According to r2SCAN, an In atom (with a share of the trapped electrons; neighbours O at 2.08, 2.09 and 2.20 Å; nearest metal In at 2.75 Å; 2.76 Å from the defect) at interstitial H (charge -1; as a hydroxyl; nearest metals Zn at 2.4 Å, Ga at 2.4 Å, Zn at 2.5 Å, In at 2.7 Å and In at 2.8 Å) in amorphous InGaZnO4 (remark: such values missed their lab check, which had only other elements; a learned potential made the glass; metals trap two of the electrons, and in HSE06 such forms are almost never as stable as charge +1; the sign means little, as η is near 1) has a ¹¹⁵In nuclear quadrupole coupling constant (C_Q) of 307 MHz and an electric field gradient asymmetry parameter of 0.87.